When WF6 adsorbed on a full inhibitor layer of bis(dimethylamino)dimethylsilane (bound by SiMe2(NMe2)2 + H* → SiC4H12N* + C2H7N; 2.1 per nm²), less one molecule per cell, on amorphous SiO2 with 4.1 OH/nm² (supercell area 1.45 nm², p_gas = 10 Pa) is calculated with transition-state theory on r²SCAN+rVV10 (remark: not checked against measurements; one patch of a glass that a learned potential made; the reference layer relaxed to a lower form; the slab has a lower form; with estimated vibrations), the log10(θ) at adsorption-desorption equilibrium for the intact molecule, 400 °C, reactions ignored is -9.1.